Computed values

## Ba2PbS3 (space group P-3m1)
PET-OMat-S (machine-learned potential) results
elastic constant C44: 33.23 GPa
Poisson's ratio (Hill average): 0.268
longitudinal speed of sound in a polycrystal: 3.861 km/s
transverse speed of sound in a polycrystal: 2.175 km/s
elastic Debye temperature: 228.3 K

## hexagonal InAlO3 (space group P63/mmc), at a pressure of 3 GPa
LDA results
volume: 10.5 Å³ per atom

## tetragonal ZrVGa (space group I4/mmm)
r²SCAN+SOC results
calculated band gap: 0.00 eV

## ZnAlPO (space group Pca21)
AK13 results
hole mass (harmonic mean over directions): 1.015 m_e

## HfPtCuSi2 (space group I-4m2)
MACE-MPA-0 (machine-learned potential) results
shear modulus (Hill average): 60.69 GPa
Young's modulus (Hill average): 163.8 GPa
elastic constant C11: 224.7 GPa
elastic constant C12: 130.3 GPa
elastic constant C13: 159.3 GPa
elastic constant C33: 333.0 GPa

## trigonal BaCaLi2P2 (space group P-3m1)
LDA results
calculated band gap: 0.62 eV

## tetragonal Sc3ZnGa2 (space group P4/mmm)
r²SCAN+D3(BJ) results
energy of formation: -0.62 eV per atom

## In5PAs4 (space group I-4m2), +2.4% biaxial strain in the (001) plane, other dimensions held
r²SCAN results
mean distance to the nearest neighbour: 2.664 Å
shortest distance from In to its first shell of neighbours: 2.626 Å
longest distance from In to its first shell of neighbours: 2.682 Å